| Formula | Symmetry | System | Functional | Remark | Result |
|---|---|---|---|---|---|
| Al₃ScO₆ | R3 | - | PBEsol | - | electron effective mass 2.40 mₑ |
| Ba2TiSnO6 | P4/mmm | +1.5% uniaxial strain along [110] | PBEsol | doubtful | electron effective mass 0.67 mₑ |
| ordered PbZr₀.₅Ti₀.₅O₃ | P4/mmm | - | PBE | - | transverse acoustic velocity vT in polycrystalline form 3.236 km s⁻¹; Debye temperature (elastic) 450.3 K |
| CrSi | P213 | - | AM05 | - | density of states within about 0.2 eV of the Fermi energy 1.041 states/eV per atom; maximum site-projected spin moment 0.000 μ_B |
| InSbSe2Te | R3m | -2% biaxial strain in the (0001) plane | PBE+D3(BJ) | - | εzz (z normal to the (0001) plane) 2.272 % |
| In6PAs3Sb2 | Pmm2 | - | PET-MAD-S 1.6+D3(BJ) (machine-learned potential) | - | Debye temperature (elastic) 225.2 K |
| BiMnCs | P4/nmm | - | LAK | - | theoretical band-gap energy 0.61 eV |
| HgScPd₂ | Fm3̄m | - | r2SCAN | - | density of states within about 0.2 eV of the Fermi energy 0.562 states/eV per atom |
| ordered Sn₀.₅Si₀.₅O₂ | Cmmm | -0.5% uniaxial strain parallel to [100] | PBE | - | theoretical band-gap energy 1.83 eV |
| GaAl2P3 | Cc | - | GFN1-xTB (tight binding) | - | volume per atom 21.8 Å³/atom |
| Co2SiGe | P4/mmm | -1% uniaxial strain along [110] | LDA | - | magnetic moment 0.19 μB/atom |
| ordered Al₀.₂₅Ga₀.₇₅N | P3m1 | under uniaxial strain of -2.25% in the [112̄0] direction, other dimensions fixed | r2SCAN | - | hole effective mass (harmonic mean over directions) 0.562 mₑ; total energy per atom referenced to zero strain 6.653 meV atom⁻¹; uniaxial stress σ (positive in tension) -8.746 GPa |
| ordered AlTe₀.₂₅Se₀.₅S₀.₂₅ | R3m | - | PET-OMat-S+D3(BJ) (machine-learned potential) | without LO-TO splitting | highest optical phonon frequency at Γ 454 1/cm |
| antifluorite rubidium sulfide | Fm3̄m | under biaxial strain of -3% in the (001) plane | HSE06@PBE | - | theoretical band-gap energy 2.96 eV |
| Cu3PS3 | R3c | - | r2SCAN | - | hole effective mass (harmonic mean over directions) 0.641 mₑ |
| AlCoAg | I4mm | under biaxial strain of +4.5% in the (001) plane | PBEsol | - | volume per atom 13.8 Å³/atom |
| SnHfSe₄ | Imma | - | PBEsol | - | enthalpy of formation -0.78 eV atom⁻¹ |
| B2 TiCo | - | - | r2SCAN | - | magnetic moment 0.45 μB/atom |
| lanthanum yttrium oxide (LaYO₃) | P3m1 | under biaxial strain of +3% in the (0001) plane | vdW-DF-cx | - | lowest optical phonon frequency at Γ (imaginary shown as negative) 125.5 1/cm |
| rutile germanium dioxide | P4₂/mnm | -1.6% uniaxial strain parallel to [100] | PBE | - | electron effective mass 0.21 mₑ |
| Li4CuAsF3 | P6/mmm | +1.2% shear strain between [0001] and [11-20] | PBEsol | - | average nearest-neighbor distance 1.985 Å; smallest first-neighbour distance of lithium 1.848 Å; distance from lithium to the furthest atom in its first coordination sphere 1.856 Å |
| zinc-blende gallium bismuthide | F4̄3m | +0.8% uniaxial strain parallel to [001] | r2SCAN | doubtful: the k-mesh, or the interpolation on it, may be too coarse | density of states within about 0.2 eV of the Fermi energy 0.066 states/eV per atom |
| TiSiC₂ | P3m1 | (0001) plane strained biaxially by +1.5%, remaining dimensions unchanged | PBEsol | - | average nearest-neighbor distance 1.930 Å; smallest first-neighbour distance of silicon 1.890 Å; distance from silicon to the furthest atom in its first coordination sphere 1.960 Å |
| CaCo2O4 | Fd-3m | - | r2SCAN | - | volume per atom 10.7 Å³/atom |
| ZrTiO4 | I-4m2 | -3% uniaxial strain along [001] | PBE | - | hole effective mass (harmonic mean over directions) 2.362 mₑ; total energy per atom referenced to zero strain 4.756 meV atom⁻¹; uniaxial stress σ (positive in tension) -3.734 GPa |
| Bi₃SbTe₆ | R3m | under biaxial strain of +2% in the (0001) plane | PBE+D3(BJ) | - | εzz (z normal to the (0001) plane) -2.168 % |
| NbSiC₂ | P3m1 | under biaxial strain of +1% in the (0001) plane | PBEsol | - | volume per atom 12.3 Å³/atom |
| ordered In₀.₇₅Al₀.₂₅N | R3m | - | CHGNet 0.3.0 (machine-learned potential) | - | incompressibility 118 GPa |
| CuCo | P6̄m2 | - | PBEsol | - | volume per atom 10.9 Å³/atom |
| Pb2ZrSnO6 | P4/mmm | - | PBEsol | - | theoretical smallest direct gap 2.271 eV |
| B1 yttrium antimonide | - | - | PBE | - | density of states within about 0.2 eV of the Fermi energy 0.142 states/eV per atom |
| BiAuOSe | R3m | - | MACE-MPA-0 (machine-learned potential) | - | lowest optical phonon frequency at Γ (imaginary shown as negative) 23.40 1/cm |